Task: estimate the r²SCAN result for an O atom (bonded to 3 Ga; 2.75 Å from the defect) at an O vacancy (charge +2; the missing O was bonded to 2 Ga; nearest metals Ga at 2.5 Å, Ga at 2.9 Å, Ga at 3.2 Å, Ga at 3.4 Å and Ga at 3.6 Å) in Ga₂O₃ in the amorphous phase (remark: not checked against measurements; a learned potential made the glass; includes a lasting rearrangement of the glass; without the cell's charged background, about 0.2 eV higher per unit of positive charge; with the core hole its sign may differ).
Answer: O 1s binding energy shift in the initial-state approximation, relative to the O mean in the pristine film 1.01 eV and O 1s binding energy shift without final-state effects, relative to the same atom in the absence of the defect 0.56 eV

Q: What does HSE give for a substitutional C impurity at the O site (C_O) in hexagonal lanthanum oxide [P3̄m1, trigonal] (M_tot = 1 μ_B at q = +5, M_tot = 0 μ_B at q = +4, metastable state at q = +4) (remark: one charge is never the lowest (negative U); an unsure charge correction; such barriers missed their lab check, and real ones can be far lower)?
A: The classical e⁻ capture barrier (CCD curve crossing, q_initial = +5) is 0.53 eV and the activation barrier for capture of an electron at charge +5, Marcus model is 0.23 eV.

Task: estimate the r2SCAN+rVV10//rev-vdW-DF2 result for CH₃ on CO-precovered Mo(110) (12.5 CO/nm²) (periodic surface cell of 1.12 square nanometres) (remark: the same calculation in rev-vdW-DF2 missed its lab check on clean surfaces).
Answer: adsorption energy E_ads (negative = bound) -1.71 eV and change in adsorbate binding energy from the clean surface (positive = weakened, negative = strengthened) 0.94 eV

Q: What does PBE0-D3(BJ)//ωB97X-D3(BJ) give for the gas-phase dissociative ionization e⁻ + NiCl2(tmeda) → NiCl2 + tmeda⁺ + 2 e⁻ (tmeda: tetramethylethylenediamine) (remark: not checked against measurements)?
A: The thermodynamic threshold (T = 0 K) is 9.12 eV.

Task: estimate the r2SCAN+rVV10 result for aniline adsorbed on clean Ni(100) (molecular adsorbate, areal density 1.04 nm⁻²) (remark: this method missed its lab check).
Answer: adsorption energy (negative if bound) -3.18 eV

Q: What does DD-PBE0 on r2SCAN geometries give for amorphous SiOCN with 11% H and one added Ni atom (charge q = +1, EF − E_VBM = Eg/2, mean of the per-cell minimum-energy sites) (remark: not checked against measurements; the glass is a bond-switching model)?
A: The E_sol (ref. free Ni atom) is -1.84 eV.

Task: estimate the r²SCAN result for Fd-3m diamond doped to a level of 1.4×10²¹/cm³ by replacing 0.781% of its C with Te (periodic impurity array (q = 0), undoped r2SCAN latt. params., site sym. 3m, w/o SOC) (remark: not checked against measurements; another form is close in energy, and other methods may prefer it).
Answer: relative conduction band velocity at EF assuming one electron per dopant (doped over undoped, with the dopant-array band-folding correction) 0.90, fraction of spectral weight remaining in the unfolded conduction band at the one-electron-per-dopant filling level 66 %, Te character of the CB (at EF for 1 e⁻ per dopant) 15 % and contribution of the replaced host atom to the conduction band before doping, at the Fermi level for one electron per dopant 0.8 %

Task: estimate the RPBE//r2SCAN+rVV10 result for the reaction Al* + 3 F* + 3 Hdmae(g) → Al vacancy + Al(dmae)3(g) + 3 HF(g) (dmae = 2-dimethylaminoethoxide) at a top Al atom (originally bonded to 6 F) on six-coordinate site of α-AlF₃(011̄2) (in-plane supercell area: 1.92 nm2) (remark: r2SCAN+rVV10 missed its lab check on which materials etch).
Answer: overall reaction energy per removed atom 4.27 eV